PbBiO2Br (lead bismuth oxybromide) (space group No. 123), gap: HSE06, wavelength: 589, thickness: 500 by r2SCAN+rVV10 with independent particles and HSE06's gap, where absorption reaches 1 per μm (remark: by direct transitions alone, 1.88 eV above the indirect gap) → photon energy at which absorption reaches 1 per μm 3.28 eV
ZnMn4O5 (space group No. 82), gap: HSE06, wavelength: 589, thickness: 500 by r2SCAN+U with independent particles and HSE06's gap, where absorption reaches 1 per μm (remark: by direct transitions alone, 0.13 eV above the indirect gap) → photon energy at which absorption reaches 1 per μm 1.95 eV
Cd2GeSiAs4 (space group I-4), gap: HSE06, wavelength: 827, thickness: 500 by r2SCAN+rVV10 with independent particles and HSE06's gap, where absorption reaches 1 per μm → photon energy at which absorption reaches 1 per μm 1.25 eV
NaIn4Br5 (space group No. 71), gap: HSE06, wavelength: 589, thickness: 500 by r2SCAN+rVV10 with independent particles and HSE06's gap, where absorption reaches 1 per μm (remark: by direct transitions alone, 0.71 eV above the indirect gap) → photon energy at which absorption reaches 1 per μm 1.77 eV
MoNICl2 (space group P-1), gap: HSE06, wavelength: 589, thickness: 500 by r2SCAN+D4 with independent particles and HSE06's gap, where absorption reaches 1 per μm → photon energy at which absorption reaches 1 per μm 1.54 eV
Ni2P2O7 (nickel diphosphate) (space group No. 162), gap: HSE06, wavelength: 589, thickness: 500 by r2SCAN+U with independent particles and HSE06's gap, where absorption reaches 1 per μm (remark: by direct transitions alone, 0.05 eV above the indirect gap) → photon energy at which absorption reaches 1 per μm 5.42 eV
AlSn2PO6 (space group No. 163), gap: HSE06, wavelength: 589, thickness: 500 by r2SCAN+rVV10 with independent particles and HSE06's gap, where absorption reaches 1 per μm (remark: by direct transitions alone, 1.73 eV above the indirect gap) → photon energy at which absorption reaches 1 per μm 3.80 eV
AsN3S20Cl4 (space group No. 1), gap: HSE06, wavelength: 589, thickness: 500 by r2SCAN+D4 with independent particles and HSE06's gap, where absorption reaches 1 per μm → photon energy at which absorption reaches 1 per μm 2.91 eV